{"compound": "(10-10)-oriented GaN whose outermost Ga atoms each carry one NH2 and whose outermost N atoms each carry one H", "method": "r²SCAN on r²SCAN+rVV10 geometries", "electronic dielectric constant (in the middle of a thin slab, along its normal)": 5.3}
{"compound": "non-crystalline In-Zn oxide with In and Zn in a 1:2 molar ratio", "method": "DD-PBE0", "remark": "a learned potential made the glass", "electronic dielectric constant": 4.01}
{"compound": "Si(111) surface with each outermost Si atom capped by one F atom", "method": "r²SCAN on r²SCAN+rVV10 geometries", "remark": "an idealized termination", "electronic dielectric constant (in the middle of a thin slab, along its normal)": 11.0}
{"compound": "clean monoclinic ZrO2(001) slab", "method": "r²SCAN on r²SCAN+rVV10 geometries", "remark": "the surface is metastable, as it has a lower form", "electronic dielectric constant (in the middle of a thin slab, along its normal)": 4.4}